Simulation summary

crystal, symmetry, case, functional, surface energy σ [J/m^2]
SrPdP, P63/mmc, "(11-20) surface, 8.2 Å film", DFT-PBEsol, 1.17
Hf3RuPd2 (110), P4/mmm, 6.8 Å thick film, PET-OMat-S (machine-learned potential), 1.48